Calculated properties

Task: estimate the GGA-PBE result for rock salt HfC [No. 225] (-1% uniaxial strain along [001]).
Answer: lowest zone-centre optic mode frequency (negative when imaginary) 426.7 cm-1

Task: estimate the GGA-PBEsol result for Sc2MgO4 [R3m] (at 5 GPa).
Answer: lowest zone-centre optic mode frequency (negative when imaginary) 110.0 cm-1, average ε_∞ 4.150, directionally averaged long-wavelength refractive index 2.037 and optical anisotropy Δn (n_e − n_o) -0.059

Q: What does PET-OMat-S (machine-learned potential) give for Ni3Pt3CoMn [No. 115]?
A: The lowest zone-centre optic mode frequency (negative when imaginary) is 86.30 cm-1.

Q: What does GGA-PBEsol give for CuPt-ordered In0.5Al0.5P (at 2 GPa)?
A: The lowest zone-centre optic mode frequency (negative when imaginary) is 71.57 cm-1.

Q: What does PW91 give for rock salt ScN (+1.12% shear strain between [110] and [001])?
A: The lowest zone-centre optic mode frequency (negative when imaginary) is 287.4 cm-1.

Task: estimate the r²SCAN result for spinel CdY2S4 (-0.5% biaxial strain in the (001) plane).
Answer: lowest zone-centre optic mode frequency (negative when imaginary) 59.64 cm-1, average ε_∞ 5.531 and directionally averaged long-wavelength refractive index 2.352

Task: estimate the SevenNet-l3i5 (machine-learned potential) result for WTaC [No. 156].
Answer: lowest zone-centre optic mode frequency (negative when imaginary) 105.1 cm-1

Task: estimate the SevenNet-0 (machine-learned potential) result for CdSnF4 [No. 166].
Answer: lowest zone-centre optic mode frequency (negative when imaginary) 34.83 cm-1

Task: estimate the GGA-PBE result for wurtzite BP (-3% uniaxial strain along [11-20]).
Answer: lowest zone-centre optic mode frequency (negative when imaginary) 215.3 cm-1

Q: What does PET-OMat-S (machine-learned potential) give for Sn2C3Si3 [No. 6]?
A: The lowest zone-centre optic mode frequency (negative when imaginary) is 28.69 cm-1.

Task: estimate the GGA-PBE result for ZrMg4N4 [No. 215] (+1% biaxial strain in the (001) plane).
Answer: lowest zone-centre optic mode frequency (negative when imaginary) 197.0 cm-1 and average ε_∞ 5.880

Q: What does GGA-PBEsol give for CuCrO2 [R-3m] (remark: not the ground state)?
A: The lowest zone-centre optic mode frequency (negative when imaginary) is 140.3 cm-1.

Q: What does GGA-PBEsol give for fluorite-type PtAl2 [Fm-3m] (+2% biaxial strain in the (001) plane, other dimensions held)?
A: The lowest zone-centre optic mode frequency (negative when imaginary) is 217.5 cm-1.

Q: What does PET-OMAD-S (machine-learned potential) give for AlBNAs [No. 160] (on the lattice of AlBNP)?
A: The lowest zone-centre optic mode frequency (negative when imaginary) is 136.1 cm-1.

Measurements on La2O3 (P-3m1) find an electronic permittivity of 4 (refractive index squared).
Task: estimate the GGA-PBE result for La2O3 [P6/mmm] (started as P321).
Answer: lowest zone-centre optic mode frequency (negative when imaginary) 61.57 cm-1 and average ε_∞ 3.677

Task: estimate the MACE-MPA-0 (machine-learned potential) result for Al3Cu3Ni2 [No. 187].
Answer: lowest zone-centre optic mode frequency (negative when imaginary) 29.79 cm-1

Q: What does PET-MAD-S 1.6 (machine-learned potential) give for MoN [No. 194] (on the lattice of NbN)?
A: The lowest zone-centre optic mode frequency (negative when imaginary) is 138.7 cm-1.

Q: What does GFN1-xTB (tight binding) give for CaF2-type CoSi2 (-0.75% biaxial strain in the (001) plane)?
A: The lowest zone-centre optic mode frequency (negative when imaginary) is 297.3 cm-1.

Task: estimate the MACE-MPA-0+D3(BJ) (machine-learned potential) result for LaScAl2O6 [R32].
Answer: lowest zone-centre optic mode frequency (negative when imaginary) -221.7 cm-1

Task: estimate the PET-OMAD-S (machine-learned potential) result for Li2TaPO6 [P4/m].
Answer: lowest zone-centre optic mode frequency (negative when imaginary) -512.7 cm-1

Q: What does GGA-PBEsol give for a 2D form of SnO (+1% biaxial strain in its plane)?
A: The lowest zone-centre optic mode frequency (negative when imaginary) is 104.4 cm-1.

Q: What does PET-OMat-S (machine-learned potential) give for Ga3P2Sb [P3m1]?
A: The lowest zone-centre optic mode frequency (negative when imaginary) is 48.30 cm-1.

Task: estimate the GGA-PBE result for pyrite-type NiAs2.
Answer: lowest zone-centre optic mode frequency (negative when imaginary) 98.82 cm-1

Q: What does GGA-PBEsol give for NbPb2ScO6 [No. 38]?
A: The lowest zone-centre optic mode frequency (negative when imaginary) is 45.74 cm-1, the average ε_∞ is 6.303 and the directionally averaged long-wavelength refractive index is 2.510.

Task: estimate the PET-OMAD-S (machine-learned potential) result for ordered Ta0.4Nb0.6C [No. 166].
Answer: lowest zone-centre optic mode frequency (negative when imaginary) 74.77 cm-1

Q: What does GGA-PBE give for Sb2AlNP2 [P3m1]?
A: The lowest zone-centre optic mode frequency (negative when imaginary) is 26.54 cm-1.

Task: estimate the CHGNet 0.3.0+D3(BJ) (machine-learned potential) result for YKS2 [No. 166] (at 1 GPa).
Answer: lowest zone-centre optic mode frequency (negative when imaginary) 94.81 cm-1

Task: estimate the GGA-PBEsol result for TaScBa2O6 [No. 25] (-3% biaxial strain in the (010) plane, other dimensions held).
Answer: lowest zone-centre optic mode frequency (negative when imaginary) 95.22 cm-1

Q: What does PET-OMat-S+D3(BJ) (machine-learned potential) give for WSTe [No. 160] (+1% biaxial strain in the (0001) plane)?
A: The lowest zone-centre optic mode frequency (negative when imaginary) is 152.3 cm-1.

Task: estimate the PET-MAD-S 1.6 (machine-learned potential) result for ScBN2 [No. 160].
Answer: lowest zone-centre optic mode frequency (negative when imaginary) 46.25 cm-1

Q: What does MACE-MPA-0 (machine-learned potential) give for SnTiSr2O6 [No. 87]?
A: The lowest zone-centre optic mode frequency (negative when imaginary) is -43.58 cm-1.

Q: What does Tersoff (force field) give for Ge-IV?
A: The lowest zone-centre optic mode frequency (negative when imaginary) is 112.5 cm-1.